{"compound": "NiIr5P", "space_group": "P4/mmm", "method": "r²SCAN", "magnetization M [Bohr magnetons per atom]": 0.00}
{"compound": "Ba2CuScO4", "space_group": "P4/mmm", "method": "r²SCAN", "magnetization M [Bohr magnetons per atom]": 0.00}
{"compound": "AgVF7", "space_group": "P21", "method": "r2SCAN+U", "magnetization M [Bohr magnetons per atom]": 0.11}
{"compound": "Li4Ge", "space_group": "Pnma", "method": "r²SCAN", "magnetization M [Bohr magnetons per atom]": 0.00}
{"compound": "FeRu3Sn2", "space_group": "P-3m1", "method": "GGA-PBE", "magnetization M [Bohr magnetons per atom]": 0.00}
{"compound": "Fe3Co2Ga", "space_group": "P4/mmm", "method": "r²SCAN", "magnetization M [Bohr magnetons per atom]": 1.89}
{"compound": "Cs6Cu4O9", "space_group": "Cm", "method": "r²SCAN", "magnetization M [Bohr magnetons per atom]": 0.00}
{"compound": "HgCdTe2", "space_group": "R3m", "method": "r2SCAN+rVV10", "magnetization M [Bohr magnetons per atom]": 0.00}
{"compound": "TeOF2", "space_group": "P21", "method": "r2SCAN+rVV10", "magnetization M [Bohr magnetons per atom]": 0.00}
{"compound": "NaTh2Te6", "space_group": "Immm", "method": "r2SCAN+rVV10", "magnetization M [Bohr magnetons per atom]": 0.00}
{"compound": "Zr2TcCo", "space_group": "Fm-3m", "method": "r²SCAN", "magnetization M [Bohr magnetons per atom]": 0.00}
{"compound": "CuNiCl3", "space_group": "R-3c", "method": "r²SCAN", "magnetization M [Bohr magnetons per atom]": 0.00}
{"compound": "UTa4N5", "space_group": "R-3m", "method": "r²SCAN", "remark": "the magnetic order is undecided", "magnetization M [Bohr magnetons per atom]": 0.19}
{"compound": "RbZnBr3", "space_group": "Pm-3m", "method": "r2SCAN+rVV10", "magnetization M [Bohr magnetons per atom]": 0.00}
{"compound": "NbCo2Rh5", "space_group": "P4/mmm", "method": "r²SCAN", "remark": "the magnetic order is undecided", "magnetization M [Bohr magnetons per atom]": 0.74}
{"compound": "Rb2CuInBr6", "space_group": "I4/m", "method": "HSEsol", "magnetization M [Bohr magnetons per atom]": 0.00}
{"compound": "Ba3CeTe7", "space_group": "Imm2", "method": "r2SCAN+rVV10", "magnetization M [Bohr magnetons per atom]": 0.00}
{"compound": "Rb2SnBr6", "space_group": "P4/mnc", "method": "GGA-PBE", "magnetization M [Bohr magnetons per atom]": 0.00}
{"compound": "TiMo2C2", "space_group": "Cmc21", "method": "GGA-PBEsol", "magnetization M [Bohr magnetons per atom]": 0.00}
{"compound": "TlCuTe", "space_group": "Pnma", "method": "r2SCAN+rVV10", "magnetization M [Bohr magnetons per atom]": 0.00}
{"compound": "Na2LaSiO4F", "space_group": "I4/mcm", "method": "r²SCAN", "magnetization M [Bohr magnetons per atom]": 0.00}
{"compound": "Bi4Al3I13", "space_group": "Cm", "method": "r2SCAN+D4", "magnetization M [Bohr magnetons per atom]": 0.00}
{"compound": "Na2CuAs", "space_group": "Cmcm", "method": "GGA-PBE", "magnetization M [Bohr magnetons per atom]": 0.00}
{"compound": "Pd2InGa", "space_group": "P63/mmc", "method": "GGA-PBEsol", "magnetization M [Bohr magnetons per atom]": 0.00}